Calculated properties

compound	space group	case	method	remark	result	experiment
orthorhombic ordered Ta0.75Nb0.25C	Pmmm, No. 47	neutral Nb-on-Ta antisite (Nb(Ta)) (site 1 of 2), pure-element reservoirs, 32-atom supercell	PET-MAD-S 1.6 (machine-learned potential)	-	formation energy 0.0 eV	-
GeSi2	P3m1	-	DFT-LDA	-	a-axis length 3.855 Å; unit-cell edge length c 19.11 Å	-
rhombohedral InZnScO4(11-20) surface	R3m, No. 160	thickness t = 5.1 Å	GGA-PBEsol	-	specific surface energy 1.2 J/m2	-
monoclinic Ge2SiN4	Pm, No. 6	neutral missing Ge atom (v(Ge)) (site 4 of 4), pure-element reservoirs, 28-atom supercell	GGA-PBEsol	-	formation energy 9.3 eV	-
monoclinic Na3BN2	P21/c, No. 14	neutral missing Na atom (v(Na)) (4-fold site), pure-element reservoirs, 24-atom supercell	WC	doubtful: it includes the strain energy of another functional's geometry	formation energy 2.6 eV	-
monoclinic AgAsO2	C2, No. 5	-	WC	doubtful: it includes the strain energy of another functional's geometry	E_f -0.8 eV/atom	-
cubic C	Fd-3m, No. 227	-	PBE0@PBE	-	calculated E_g 5.9 eV	band gap = 5.45 eV (diamond)
tetragonal CrSi2(110) surface	I4/mmm, No. 139	thickness t = 6.5 Å	r2SCAN meta-GGA	doubtful	vacuum work function 4.3 eV	CrSi2 (P6222): work function = 3.78 eV
trigonal MoNbS3Se	P3m1, No. 156	Cl substituting for S (Cl(S)) (site 2 of 6), Cl doping level: 5.56%	r2SCAN+D3(BJ)	-	a-axis length 3.288 Å; unit-cell edge length c 24.58 Å; average distance from the impurity site to the 3 nearest atoms 2.508 Å; ΔV_atom/V_atom -0.222 %	-
NaCl-type RbH(110) surface	-	thickness t = 8.4 Å	PBE+D3(BJ)	-	conduction band minimum below the vacuum level 0.9 eV	-
orthorhombic MgTe	Cmc21, No. 36	neutral missing Mg atom (v(Mg)), (10-10)-oriented, in-plane biaxial strain of +1.5%, supercell size 32 atoms	MS2	-	total magnetic moment per cell 2 Bohr magnetons; largest on-site spin moment 0.207 Bohr magnetons	-
1T-HfS2	P-3m1, No. 164	two-dimensional crystal, 5 layers thick	DFT-LDA	-	conduction band minimum below the vacuum level 5.5 eV	-
monoclinic NbHf5C6(010) surface	C2/m, No. 12	thickness t = 4.9 Å	PW91	doubtful: it includes the strain energy of another functional's geometry	specific surface energy 3.7 J/m2	-
trigonal AlIn3Sc2N6	P3m1, No. 156	Zr substituting for Sc (Zr(Sc)) (site 1 of 2), sublattice concentration 1/6	r2SCAN meta-GGA	-	calculated widest band gap in the vicinity of the Fermi level 1.236 eV; calculated HOMO-LUMO gap 0.000 eV	-
double perovskite WMgBa2O6	Fm-3m, No. 225	neutral missing Ba atom (v(Ba)), periodic cell with 30 atoms	GGA-PBE	-	average outward displacement of the defect's nearest neighbors 0.039 Å; maximum host-atom displacement 0.097 Å	-
monoclinic Ni2PdPtSiGe3	Pm, No. 6	-	BLYP	-	E_f -0.2 eV/atom	-
Fe2TeSe3	Pm	-	rSCAN	doubtful: it includes the strain energy of another functional's geometry	enthalpy of mixing ΔH_mix from the Pnnm end members FeTe2 and FeSe2 30.72 meV per atom	-
monoclinic ZrHf2S6	C2/m, No. 12	two-dimensional crystal, layer count 1	GGA-PBE	doubtful: it includes the strain energy of another functional's geometry	E_f -1.6 eV/atom	-
SnGeO4	Cmmm	(010) surface, 13.1 Å film	GGA-PBEsol	-	specific surface energy 1.1 J/m2	-
HfTiO4	I-4m2	(100) surface, 7.8 Å film	HSE03	-	calculated E_g 4.3 eV	HfTiO4 (orthorhombic, Pbcn): optical gap = 3.42 eV (film, annealed, indirect allowed transition, XPS Hf:Ti 0.38:0.62, optical absorption)
Au(110) surface	-	thickness t = 5.7 Å	r2SCAN meta-GGA	-	N(E) within ~0.2 eV of E_F 0.353 states/eV per atom	-
La2CoRuO6	P21/c	(010) surface, 8.6 Å film	PW91	doubtful: it includes the strain energy of another functional's geometry	specific surface energy 1.2 J/m2	-
ordered Pb3Sn0.5Ge0.5I8	-	two-dimensional crystal	MACE-MPA-0 (machine-learned potential)	-	alloy formation energy referenced to the corresponding Pb3SnI8 and Pb3GeI8 sheets -0.193 meV per atom	-
trigonal Sn4CuAu3	P-3m1, No. 164	In substituting for Sn (In(Sn)) (next to 3 Au and 3 Cu), sublattice concentration 1/16	PBE+D3(BJ)	doubtful: it includes the strain energy of another functional's geometry	substitutional energy -0.1 eV	-
rhombohedral Ta3MnLi2O8	R3m, No. 160	-	PET-OMat-S (machine-learned potential)	-	average volume per atom 12 Å³/atom	-
tetragonal Bi2LaLi	P4/nmm, No. 129	-	GGA-PBE	-	calculated E_g 0.0 eV	-
HfZrWMo3	R3m	Ta substituting for Mo, 1 in 12	r2SCAN meta-GGA	-	N(E) within ~0.4 eV of E_F 0.520 states/eV per atom	-
orthorhombic Mo2WSi6	C222, No. 21	neutral Mo-on-W antisite (Mo(W)), pure-element reservoirs, 36-atom supercell	rev-vdW-DF2	doubtful: it includes the strain energy of another functional's geometry	formation energy -0.6 eV	-
trigonal InSc2N3	P-3m1, No. 164	-	HSEsol	-	calculated E_g 2.1 eV	-
PdSeS	P21/c	(001) surface, 5.6 Å film	GGA-PBEsol	-	specific surface energy 0.7 J/m2	-
GaP(110) surface	-	thickness t = 3.8 Å	GGA-PBEsol	-	specific surface energy 0.7 J/m2	surface energy = 0.94 J/m² ((110) face, fracture energy, fracture experiments)
Ag5Cl3IBr	Imm2	-	PET-OMAD-S (machine-learned potential)	-	average volume per atom 22 Å³/atom	-